Computed values

| crystal | symmetry | method | wavelength (dip in reflectance) [nm] | reflectance (dip in reflectance) [%] |
|---|---|---|---|---|
| Ti₂AlN | R3m, #160 | DFT-r2SCAN | 580 | 47 |
| Zr₄Ir₂N | Fd3̄m, #227 | DFT-r2SCAN | 430 | 43 |
| LaRhSn5 | P4/mmm | DFT-r2SCAN | 440 | 60 |
| Sr₂Cu₄AuSb₃ | P4̄m2, #115 | DFT-r2SCAN | 520 | 39 |
| Mn₂NiAl | I4̄m2, #119 | DFT-r2SCAN | 530 | 49 |
| Zr₆Ir₅Cu | Immm, #71 | DFT-r2SCAN | 470 | 36 |
| Ca₄Ni | Pm3̄m, #221 | DFT-r2SCAN | 400 | 54 |
| CaNi₂Zn₃ | P6/mmm, #191 | DFT-r2SCAN | 630 | 47 |
| Ca₂Ag₆P₅ | I4/mmm, #139 | DFT-r2SCAN | 670 | 33 |
| Sr3Ir4Al4 | I-43m | DFT-r2SCAN | 400 | 21 |
| Mo₂RhIr | Pmm2, #25 | DFT-r2SCAN | 660 | 56 |
| Ba₂AgAu₄Zn₃ | P4̄m2, #115 | DFT-r2SCAN | 660 | 61 |
| Ti2PtC | R-3m | DFT-r2SCAN | 620 | 40 |
| Sc₂Pt₄GaAl | P4/mmm, #123 | DFT-r2SCAN | 460 | 29 |
| Sc₂Ru₃Sn | P3̄m1, #164 | DFT-r2SCAN | 420 | 41 |
| YNi₄Sn₆ | I4̄2m, #121 | DFT-r2SCAN | 400 | 50 |